DFT results

A sheet of Pb4TeSe3 was studied in PBEsol, where its mean distance to the closest neighbouring atom equals 2.838 Å, its thickness excluding van der Waals radii equals 3.192 Å, its cell length a equals 6.215 Å, its Se–neighbour distance averaged over the 5 closest atoms equals 3.044 Å and its Te–neighbour distance averaged over the 5 closest atoms equals 3.109 Å.
Mg2ZnPd(1 1 0) in Fm-3m, No. 225 (4.6 Å slab) was studied in PBE, where its mean distance to the closest neighbouring atom equals 2.708 Å, its film thickness measured between the outermost atomic centers equals 2.723 Å and its shortest interatomic distance d_min equals 2.684 Å.
Within PBE, the (111) surface of PdSe2 in Pa-3 (10.9 Å film) is found to have a mean distance to the closest neighbouring atom of 2.532 Å, a film thickness measured between the outermost atomic centers of 9.192 Å and a shortest interatomic distance d_min of 2.487 Å.
Within PBE, the (010) surface of WP2 in Cmc21 (22.4 Å film) is found to have a mean distance to the closest neighbouring atom of 2.288 Å, a film thickness measured between the outermost atomic centers of 21.44 Å and a shortest interatomic distance d_min of 2.160 Å.
The (11-20) surface of ZrNbN2 in P-6m2 (6.1 Å film) was studied in PBEsol, where its mean distance to the closest neighbouring atom equals 2.089 Å, its film thickness measured between the outermost atomic centers equals 4.553 Å and its shortest interatomic distance d_min equals 2.001 Å.
The (110) surface of LiF in Fm-3m (21.3 Å film) was studied in PBEsol, where its mean distance to the closest neighbouring atom equals 1.968 Å, its film thickness measured between the outermost atomic centers equals 19.76 Å and its shortest interatomic distance d_min equals 1.874 Å.
C49-titanium disilicide(1 0 0) (7.1 Å slab) was studied in PBE, where its mean distance to the closest neighbouring atom equals 2.478 Å, its film thickness measured between the outermost atomic centers equals 5.486 Å and its shortest interatomic distance d_min equals 2.408 Å.
Within PBE, the (1 0 0) surface plane of magnesium niobate (MgNb2O6) in P-421m, No. 113 (4.8 Å slab) is found to have a mean distance to the closest neighbouring atom of 1.858 Å, a film thickness measured between the outermost atomic centers of 4.848 Å and a shortest interatomic distance d_min of 1.787 Å.
PdPb2Sn2(1 0 0) in P2/c, No. 13 (18.1 Å slab) was studied in PBE, where its mean distance to the closest neighbouring atom equals 2.855 Å, its film thickness measured between the outermost atomic centers equals 15.06 Å and its shortest interatomic distance d_min equals 2.784 Å.
zinc-blende gallium phosphide(1 1 0) in F-43m, No. 216 (5.8 Å slab) was studied in PBE, where its mean distance to the closest neighbouring atom equals 2.361 Å, its film thickness measured between the outermost atomic centers equals 4.311 Å and its shortest interatomic distance d_min equals 2.344 Å.
Within PBEsol, In2AsSb(11-20) in P3m1, No. 156 (6.7 Å slab) is found to have a mean distance to the closest neighbouring atom of 2.675 Å, a film thickness measured between the outermost atomic centers of 5.165 Å and a shortest interatomic distance d_min of 2.606 Å.
The (111) surface of L12 MnNi3 in Pm-3m (6.2 Å film) was studied in PBE, where its mean distance to the closest neighbouring atom equals 2.493 Å, its film thickness measured between the outermost atomic centers equals 4.225 Å and its shortest interatomic distance d_min equals 2.486 Å.
Within LDA, CuCoAl2(1 1 0) in P4/mmm, No. 123 (4.0 Å slab) is found to have a mean distance to the closest neighbouring atom of 2.447 Å, a film thickness measured between the outermost atomic centers of 2.065 Å and a shortest interatomic distance d_min of 2.417 Å.
alpha-cristobalite silica(0 0 1) (6.9 Å slab) was studied in LDA, where its mean distance to the closest neighbouring atom equals 1.574 Å, its film thickness measured between the outermost atomic centers equals 5.612 Å and its shortest interatomic distance d_min equals 1.512 Å.
orthorhombic cesium lead bromide(0 1 0) in Pnma, No. 62 (6.8 Å slab) was studied in PBEsol, where its mean distance to the closest neighbouring atom equals 2.980 Å, its film thickness measured between the outermost atomic centers equals 7.104 Å and its shortest interatomic distance d_min equals 2.786 Å.
Within PBE, the (1 0 0) surface plane of tantalum pentoxide (Ta2O5) in Cmmm, No. 65 (9.7 Å slab) is found to have a mean distance to the closest neighbouring atom of 1.927 Å, a film thickness measured between the outermost atomic centers of 8.668 Å and a shortest interatomic distance d_min of 1.857 Å.